the reaction SiCl3F* → SiCl3* + F* on Si-terminated hexagonal MoSi2(10-11) was studied in rev-vdW-DF2, where its F-Si distance in the transition state (breaking bond) equals 1.72 Å, its magnitude of the transition state's imaginary frequency (rigid slab) equals 85 cm-1, its net Bader charge on the adsorbate in the transition state equals -0.41 e and its zero-point correction to the forward barrier equals -0.04 eV.